| crystal | case | method | remark | E(0/-1) − E_V, with E_V of amorphous In3GaZn2O8 [eV] | separation between the amorphous In3GaZn2O8 conduction-band edge and the 0/-1 trap level, E_C − E_t [eV] | E(0/-1) − E_V, with E_V of amorphous Al2O3 [eV] | separation between the amorphous Al2O3 conduction-band edge and the 0/-1 trap level, E_C − E_t [eV] |
|---|---|---|---|---|---|---|---|
| O-site N near the a-Al2O3/a-In3GaZn2O8 interface | layer: amorphous In3GaZn2O8, distance from interface 1: 0.1 Å, bonded atoms: 1 Al + 1 Ga + 1 In | HSE | one site in one model; a metastable level; the glass itself may hold the carrier; this method missed its lab check | 1.62 | 0.64 | 1.45 | 3.99 |